Simulation summary

Calculations on an ordered alloy formed by replacing 1 out of every 16 Mo atoms with Se in molybdenum (space group No. 229) (neutral Mo₁₅Se supercell, space group Pm-3m, uniaxial tension along [100], transverse stresses relaxed) with PBEsol yield a true tensile stress (at 1% tensile strain) of 3.01 GPa, a true tensile stress (at 2.5% tensile strain) of 7.21 GPa, a true tensile stress (at 5% tensile strain) of 13.5 GPa, a true tensile stress (at 7.5% tensile strain) of 18.7 GPa, a true tensile stress (at 10% tensile strain) of 22.6 GPa and a true tensile stress (at 12.5% tensile strain) of 24.3 GPa.
With RPBE, we obtain for silicon carbide (space group No. 216) (uniaxial tension along [100] superimposed on a constant hydrostatic pressure of 4 GPa, other stress components relaxed, stress and strain relative to the hydrostatic state) a true tensile stress (at 15% tensile strain) of 53.3 GPa, a true tensile stress (at 17.5% tensile strain) of 61.5 GPa, a true tensile stress (at 20% tensile strain) of 69.2 GPa, a true tensile stress (at 22.5% tensile strain) of 76.1 GPa, a true tensile stress (at 25% tensile strain) of 82.1 GPa and a true tensile stress (at 27.5% tensile strain) of 87.1 GPa.
With RPBE, we obtain for an ordered alloy with Ca on 1 of 16 Ru sites in Ru (space group P63/mmc) (neutral Ru15Ca cell of symmetry P-6m2, in tension along [0001], other stresses relaxed) a true tensile stress (at 1% tensile strain) of 3.68 GPa, a true tensile stress (at 2.5% tensile strain) of 8.67 GPa, a true tensile stress (at 5% tensile strain) of 15.4 GPa, a true tensile stress (at 7.5% tensile strain) of 20.2 GPa, a true tensile stress (at 10% tensile strain) of 23.0 GPa and a true tensile stress (at 12.5% tensile strain) of 24.6 GPa.